crystal	case	functional	remark	result
TiF₄→SiHCl₃→H₂ thermal ALD of TiSi₂ on Si/Ti-terminated C54 TiSi₂(131) (a < b < c)	doses: 10 Pa for 2 s then 100 Pa for 10 s then 100 Pa for 10 s, with 5 s purges	a mean-field microkinetic model on rev-vdW-DF2 (worse than guessing on published processes)	this model missed its lab check; some by-products' volatility is assumed; no growth of TiSi2; that may be false, as this functional puts deposition too far uphill; not yet steady	net Si growth per cycle (100 °C) 0.00 atoms/nm²; net Ti growth per cycle (100 °C) 0.00 atoms/nm²
thermal ALD of ZrSi2 on Si-terminated ZrSi2(021) (axes c < a < b) from ZrCpCl3, then SiHCl3, then H2	doses: 10 Pa for 2 s then 100 Pa for 10 s then 100 Pa for 10 s, with 5 s purges	a mean-field microkinetic model on RPBE//rev-vdW-DF2 (worse than guessing on published processes)	this model missed its lab check; the model has no sink for the precursor's carbon, so any that stays limits growth; some by-products' volatility is assumed; saturation is unsure, as dense layers rebuild the surface; no growth of ZrSi2; that may be false, as this functional puts deposition too far uphill	net Si growth per cycle (100 °C) 0.00 atoms/nm²; net Zr growth per cycle (100 °C) 0.00 atoms/nm²; net Si growth per cycle (200 °C) 0.00 atoms/nm²; net Zr growth per cycle (200 °C) 0.00 atoms/nm²; net Si growth per cycle (300 °C) 0.00 atoms/nm²; net Zr growth per cycle (300 °C) 0.00 atoms/nm²